## an isolated pair of neutral B and Hg atoms, lowest electronic state found, relative to the separate atoms
scalar-relativistic ωB97M-V results
remark: not checked against measurements
potential energy of interaction with the atoms 1.8 Å apart: 0.982 eV
potential energy of interaction with the atoms 2 Å apart: 0.140 eV
potential energy of interaction with the atoms 2.2 Å apart: -0.142 eV

## isolated system of one neutral technetium atom and one neutral hafnium atom, lowest potential curve found, separated-atom asymptote set to zero
scalar-relativistic ωB97M-V results
remark: not checked against measurements
potential energy of interaction with the atoms 0.8 Å apart: 599.8 eV
potential energy of interaction with the atoms 0.9 Å apart: 351.6 eV
potential energy of interaction with the atoms 1 Å apart: 207.6 eV

## isolated system of one neutral hydrogen atom and one neutral barium atom, lowest potential curve found, separated-atom asymptote set to zero
scalar-relativistic MP2 results
remark: not checked against measurements
potential energy of interaction with the atoms 1.5 Å apart: 1.109 eV
potential energy of interaction with the atoms 1.6 Å apart: 0.136 eV
potential energy of interaction with the atoms 1.8 Å apart: -1.063 eV

## isolated system of one neutral boron atom and one neutral niobium atom, lowest potential curve found, separated-atom asymptote set to zero
scalar-relativistic PBE0 results
remark: not checked against measurements
potential energy of interaction with the atoms 0.125 Å apart: 9542.2 eV
potential energy of interaction with the atoms 0.15 Å apart: 6890.0 eV
potential energy of interaction with the atoms 0.2 Å apart: 4021.4 eV
potential energy of interaction with the atoms 0.25 Å apart: 2611.4 eV
potential energy of interaction with the atoms 0.3 Å apart: 1766.6 eV
potential energy of interaction with the atoms 0.35 Å apart: 1215.4 eV

## isolated system of one neutral carbon atom and one neutral nitrogen atom, lowest potential curve found, separated-atom asymptote set to zero
scalar-relativistic CCSD(T) results
remark: not checked against measurements
potential energy of interaction with the atoms 0.05 Å apart: 8782.0 eV
potential energy of interaction with the atoms 0.07 Å apart: 5636.7 eV
potential energy of interaction with the atoms 0.1 Å apart: 3403.0 eV
potential energy of interaction with the atoms 0.125 Å apart: 2413.0 eV
potential energy of interaction with the atoms 0.15 Å apart: 1780.0 eV
potential energy of interaction with the atoms 0.2 Å apart: 1045.2 eV

## isolated system of one neutral magnesium atom and one neutral indium atom, lowest potential curve found, separated-atom asymptote set to zero
scalar-relativistic PBE0 results
remark: not checked against measurements
potential energy of interaction with the atoms 1.8 Å apart: 5.574 eV
potential energy of interaction with the atoms 2 Å apart: 2.774 eV
potential energy of interaction with the atoms 2.2 Å apart: 1.135 eV
potential energy of interaction with the atoms 2.4 Å apart: 0.251 eV
potential energy of interaction with the atoms 2.6 Å apart: -0.190 eV
potential energy of interaction with the atoms 2.8 Å apart: -0.378 eV

## an isolated pair of neutral Al and Kr atoms, lowest electronic state found, relative to the separate atoms
scalar-relativistic r²SCAN results
remark: not checked against measurements
potential energy of interaction with the atoms 3 Å apart: 0.088 eV
potential energy of interaction with the atoms 3.25 Å apart: 0.018 eV

## isolated system of one neutral beryllium atom and one neutral hafnium atom, lowest potential curve found, separated-atom asymptote set to zero
scalar-relativistic MP2 results
remark: not checked against measurements; lacks spin-orbit coupling, which matters here
potential energy of interaction with the atoms 0.7 Å apart: 154.3 eV
potential energy of interaction with the atoms 0.8 Å apart: 94.51 eV
potential energy of interaction with the atoms 0.9 Å apart: 58.20 eV
potential energy of interaction with the atoms 1 Å apart: 35.99 eV
potential energy of interaction with the atoms 1.1 Å apart: 22.52 eV
potential energy of interaction with the atoms 1.2 Å apart: 14.39 eV

## an isolated pair of neutral Al and Cl atoms, lowest electronic state found, relative to the separate atoms
scalar-relativistic PBE0 results
remark: not checked against measurements
potential energy of interaction with the atoms 1.5 Å apart: 2.748 eV
potential energy of interaction with the atoms 1.6 Å apart: -0.527 eV
potential energy of interaction with the atoms 1.8 Å apart: -3.875 eV

## isolated system of one neutral chromium atom and one neutral bismuth atom, lowest potential curve found, separated-atom asymptote set to zero
scalar-relativistic MP2 results
remark: not checked against measurements; lacks spin-orbit coupling, which matters here
potential energy of interaction with the atoms 2 Å apart: 2.141 eV
potential energy of interaction with the atoms 2.2 Å apart: -0.023 eV
potential energy of interaction with the atoms 2.4 Å apart: -0.888 eV

## an isolated pair of neutral Ne and Al atoms, lowest electronic state found, relative to the separate atoms
scalar-relativistic PBE0 results
remark: not checked against measurements
potential energy of interaction with the atoms 0.1 Å apart: 9781.7 eV
potential energy of interaction with the atoms 0.15 Å apart: 5084.9 eV
potential energy of interaction with the atoms 0.2 Å apart: 3059.1 eV
potential energy of interaction with the atoms 0.25 Å apart: 1957.0 eV
potential energy of interaction with the atoms 0.3 Å apart: 1298.1 eV
potential energy of interaction with the atoms 0.35 Å apart: 891.2 eV

## isolated system of one neutral palladium atom and one neutral mercury atom, lowest potential curve found, separated-atom asymptote set to zero
scalar-relativistic r²SCAN results
remark: not checked against measurements
potential energy of interaction with the atoms 0.4 Å apart: 8198.6 eV
potential energy of interaction with the atoms 0.45 Å apart: 5709.9 eV
potential energy of interaction with the atoms 0.5 Å apart: 4098.8 eV
potential energy of interaction with the atoms 0.6 Å apart: 2265.7 eV
potential energy of interaction with the atoms 0.7 Å apart: 1305.7 eV
potential energy of interaction with the atoms 0.8 Å apart: 767.9 eV

## an isolated pair of neutral Rb and Au atoms, lowest electronic state found, relative to the separate atoms
scalar-relativistic ωB97M-V results
remark: not checked against measurements
potential energy of interaction with the atoms 0.35 Å apart: 9940.4 eV
potential energy of interaction with the atoms 0.4 Å apart: 6857.3 eV
potential energy of interaction with the atoms 0.45 Å apart: 4827.7 eV
potential energy of interaction with the atoms 0.5 Å apart: 3428.7 eV
potential energy of interaction with the atoms 0.6 Å apart: 1839.0 eV
potential energy of interaction with the atoms 0.7 Å apart: 1069.5 eV

## isolated system of one neutral gallium atom and one neutral iodine atom, lowest potential curve found, separated-atom asymptote set to zero
scalar-relativistic r²SCAN results
remark: not checked against measurements
potential energy of interaction with the atoms 0.3 Å apart: 9842.7 eV
potential energy of interaction with the atoms 0.35 Å apart: 6639.2 eV
potential energy of interaction with the atoms 0.4 Å apart: 4681.7 eV
potential energy of interaction with the atoms 0.45 Å apart: 3299.5 eV
potential energy of interaction with the atoms 0.5 Å apart: 2366.4 eV
potential energy of interaction with the atoms 0.6 Å apart: 1317.6 eV

## an isolated pair of neutral O and Ta atoms, lowest electronic state found, relative to the separate atoms
scalar-relativistic PBE0 results
remark: not checked against measurements
potential energy of interaction with the atoms 0.5 Å apart: 853.9 eV
potential energy of interaction with the atoms 0.6 Å apart: 465.2 eV
potential energy of interaction with the atoms 0.7 Å apart: 257.1 eV

## an isolated pair of neutral Mg and Nb atoms, lowest electronic state found, relative to the separate atoms
scalar-relativistic LDA results
remark: not checked against measurements
potential energy of interaction with the atoms 1.8 Å apart: 3.926 eV
potential energy of interaction with the atoms 2 Å apart: 1.308 eV
potential energy of interaction with the atoms 2.2 Å apart: -0.028 eV
potential energy of interaction with the atoms 2.4 Å apart: -0.650 eV
potential energy of interaction with the atoms 2.6 Å apart: -0.888 eV